DFT results

[GGA-PBEsol] nickel trialuminide [Pnma], cementite-type structure, axes c < a < b, in shear on (010) along [100], other stresses relaxed (remark: not checked against measurements): shear strain (engineering) at peak stress = 21 %
[RPBE] tantalum(IV) carbide [Fm-3m], under (110)[1-10] shear, all other stress components relaxed (remark: not checked against measurements; in r2SCAN an instability sets in before the peak): shear strain (engineering) at peak stress = 19.4 %
[GGA-PBEsol] Zr [P63/mmc], in shear on (0001) along [1-100], other stresses relaxed (remark: not checked against measurements): shear strain (engineering) at peak stress = 16.1 %